Computed values

HSE06-D3(BJ)//r2SCAN+rVV10 run on H-covered Si(001)-2×1 with rebonded SB steps, reaction SiCl4(g) + H* → SiCl3* + HCl(g) (exchange with a surface group; the two bonds swap partners) at a surface Si atom that is rebonded to a step, 4.73 nm² cell (remark: not checked against measurements; a lower path may exist) finished: activation barrier relative to the adsorbed state = 1.95 eV, ETS − E(separated reactants) = 1.45 eV, reverse barrier height with respect to the products in their adsorbed state = 1.62 eV, max(Ej − Ei) over all states i and later states j of the reaction path, including the desorbed state = 1.95 eV
HSE06-D3(BJ)//r2SCAN+rVV10 with a ωB97M-V cluster correction run on α-cristobalite SiO2(101) with 4.9 single silanols per nm², etch step (*O)3SiBr + HF(g) + H2O(g) → (*O)2SiBrF + *OH + H2O(g) (HF breaking the Si-O back bond, with H2O as the proton's relay), 1.63 nm² cell (remark: r2SCAN+rVV10 missed its lab check on barriers) finished: activation barrier relative to the adsorbed reactants = 1.49 eV, energy of the transition state with respect to the infinitely separated reactants = 0.25 eV, reverse barrier from an intermediate = 0.42 eV